monolayer PbI2 on TiS2 was studied in r²SCAN+rVV10 with HSE06 band edges (remark: this method failed a lab check: a barrier's change between two contacts, against spectra), where its n-SBH equals 1.539 eV.
Within r2SCAN meta-GGA, Ce₂Sc₂Si₂O (space group I4/mmm) is found to have an electronic density of states at the Fermi level N(EF) of 0.51 per eV per atom and an unrenormalised electronic heat capacity coefficient of 8.47 mJ/(mol K²).
Sc₂CoPt₉ (space group P4/mmm) was studied in r²SCAN+SOC, where its magnetic anisotropy constant K equals 1.94 MJ/m³ and its E_MAE equals 2.2 meV per magnetic atom.
Ca₂Rh₃Ir (space group P6₃/mmc) was studied in r2SCAN meta-GGA, where its Vzz at the Ir nucleus equals -13.1 ×10²¹ V/m², its ηQ(Ir) equals 0.00, its absolute value of eQV_zz/h at the iridium nucleus equals 259 MHz and its frequency of the uppermost Ir NQR line equals 129 MHz.
Co₃Pt (space group Pmm2) was studied in r²SCAN+SOC, where its Pt orbital magnetic moment (spin quantization axis along b) equals 0.084 μ_B and its platinum orbital moment m_orb for S ∥ c equals 0.085 μ_B.
CsCuBr₂Cl (space group I4/mmm) was studied in r²SCAN+rVV10 shifted to the HSE06 gap, where its α at 589 nm (direct transitions only) equals 25 per μm.
TiTaPt2 (space group P4/mmm) was studied in r2SCAN meta-GGA, where its Vzz at the Ta nucleus equals 5.01 ×10²¹ V/m².
Hf₆FeIn₂ (space group P6̄2m) was studied in r²SCAN+SOC, where its magnetic anisotropy constant K equals 0.56 MJ/m³ and its E_MAE equals 0.66 meV per magnetic atom.
The Mössbauer hyperfine parameters of 193Ir in V₃NiIr₂ (space group Cmmm) was studied in r2SCAN meta-GGA, where its quadrupole splitting (QS) at the Ir site equals 0.79 mm/s, its Vzz at the Ir nucleus equals 5.09 ×10²¹ V/m² and its ηQ(Ir) equals 0.28.
L10 FePd was studied in r²SCAN+SOC, where its iron orbital moment m_orb for S ∥ c equals 0.064 μ_B, its palladium orbital moment m_orb for S ∥ c equals 0.032 μ_B, its μ_orb of Fe (spins ∥ a) equals 0.056 μ_B and its μ_orb of Pd (spins ∥ a) equals 0.034 μ_B.
Within r2SCAN meta-GGA, Ca₂GaIrO₆ (space group P2₁/c) is found to have a Vzz at the Ir nucleus of 22.0 ×10²¹ V/m², a ηQ(Ir) of 0.19, an absolute value of eQV_zz/h at the iridium nucleus of 434 MHz and a frequency of the uppermost Ir NQR line of 218 MHz.
In2Se3-tet on Bi2Te3 was studied in r²SCAN+rVV10, where its interface dipole barrier equals -0.01 eV.
stibnite Sb2S3 (space group Pnma) was studied in r²SCAN+SOC, where its undoped conductivity σ divided by scattering time τ at 600 K equals 9.2e-06 ×10¹⁸ per Ω m s.
Ag₃VSe₂S₂ (space group Cmm2) was studied in HSE06+SOC (remark: The electrons are so heavy that they may hop rather than move in bands, which the calculation assumes), where its undoped conductivity σ divided by scattering time τ at 900 K equals 0.0011 ×10¹⁸ per Ω m s.
V₃PtC (space group R3̄m) was studied in r2SCAN meta-GGA, where its plasma frequency equals 2.24 eV, its RMS Fermi velocity equals 2.59 ×10⁵ m/s, its product of electrical resistivity ρ and carrier mean free path λ equals 27.0 ×10⁻¹⁶ Ω m², its ħω_p,min equals 2.19 eV, its highest plasma frequency ωp in any direction equals 2.27 eV and its resistivity scaling figure of merit ρλ for the best axis equals 26.2 ×10⁻¹⁶ Ω m².
Within r²SCAN+SOC, Zr₄FeRu₃ (space group P4/mmm) is found to have an iron orbital moment m_orb for S ∥ c of 0.026 μ_B and a μ_orb of Fe (spins ∥ a) of 0.023 μ_B.
Within r²SCAN+rVV10 and r²SCAN, Ba₂SnS₄ (space group P2₁/c) is found to have a Fröhlich coupling constant α for holes of 5.16 and a hole polaron binding energy of 134 meV.
Within r²SCAN with HSE06 band edges, Ta on Zr's site in ZrF4 (space group P21/c) (in the growth that favours it most) (remark: further charges may be stable) is found to have an E_form (EF at midgap) of -1.91 eV.
Within r2SCAN meta-GGA, VCoSi (space group Pnma) is found to have an average QTAIM charge of V of 1.11 e, an average QTAIM charge of Co of -0.80 e and an average QTAIM charge of Si of -0.31 e.
Within r²SCAN with HSE06 band edges, W at the As position in PbAs₂O₆ (space group P3̄1m) is found to have a charge-state transition level (+/0) referenced to the VBM of 2.34 eV, a donor ionization energy (+/0) of 1.52 eV, an acceptor ionization energy (0/-) of 3.38 eV and a charge-state transition level (0/-) under the CBM of 0.48 eV.
Within r2SCAN meta-GGA, the Mössbauer hyperfine parameters of 197Au in Sr₄AgAuN₂ (space group Amm2) is found to have a quadrupole splitting (QS) at the Au site of -1.65 mm/s, a Vzz at the Au nucleus of -15.5 ×10²¹ V/m² and a ηQ(Au) of 0.15.
Within r²SCAN+rVV10, RbHgRuBr₆ (space group P312) is found to have an average Bader volume of Rb of 29.1 Å^3, an average Bader volume of Hg of 21.8 Å^3, an average Bader volume of Ru of 14.6 Å^3 and an average Bader volume of Br of 36.7 Å^3.
Within r2SCAN meta-GGA, La₄Ag₂C (space group C2/m) is found to have a minimum La–C interatomic distance of 2.56 Å and a shortest Ag–Ag distance of 2.92 Å.
Within r2SCAN meta-GGA, SrFeRhO₆ (space group P312) is found to have an antiferromagnetic ordering temperature of 143 K, a T_ord (mean field) of 327 K, a Curie-Weiss temperature θCW of -413 K, a spin-wave bandwidth of 73 meV and a fastest spin-wave speed of 12 km s⁻¹.
V₆Ru₅Pt (space group Immm) was studied in r2SCAN meta-GGA, where its m(Pt) equals 0.25 μ_B.
Within HSE06 hybrid DFT, interstitial Pt in amorphous ZrO2 (mean over sites) (remark: this method missed its lab check; a learned potential made the glass) is found to have a vertical CTL (+1 → +2) vs. VBM of 1.06 eV, a vertical charge transition level below the CBM, charge +1 to +2 of 4.15 eV, a vertical CTL (+1 → 0) vs. VBM of 3.58 eV, a vertical charge transition level below the CBM, charge +1 to 0 of 1.63 eV, a vertical CTL (0 → +1) vs. VBM of 1.11 eV and a vertical charge transition level below the CBM, charge 0 to +1 of 4.10 eV.
Bi at the Mo position in molybdenite (MoS₂) (space group P6₃/mmc) (at the allowed chemical potentials that minimize its formation energy) was studied in r²SCAN+rVV10 with HSE06 band edges, where its formation energy at the VBM for charge state -1 equals 4.94 eV, its formation energy at the VBM for charge state -2 equals 6.19 eV and its formation energy at the VBM for charge state -3 equals 7.83 eV.
Zr₃Ir₂Au₃ (space group P6̄2m) was studied in r2SCAN meta-GGA, where its Vzz at the Ir nucleus equals 25.4 ×10²¹ V/m² and its ηQ(Ir) equals 0.00.
Within r2SCAN meta-GGA, BaAu₄Ge₃ (space group P4/mmm) is found to have a Vzz at the Au nucleus of 9.41 ×10²¹ V/m² and a ηQ(Au) of 0.15.
alpha-V₂O₅ (space group Pmmn) was studied in r²SCAN+rVV10 and r²SCAN, where its electron effective mass including polaronic renormalisation equals 6.1 m_0 and its polaron mass for holes equals 6.8 m_0.
Ba vacancy in Ba2GeO4 (space group P21/c) (site 4e at 0.32 0.66 0.58) was studied in HSE06 hybrid DFT, where its charge-state transition level (2+/0) referenced to the VBM equals 0.41 eV.
Within r²SCAN with HSE06's shift, melt-quenched amorphous Se-In (13 at.% In, balance Se) is found to have a calculated Tauc gap of 1.508 eV and a refractive index at 1550 nm of 2.683.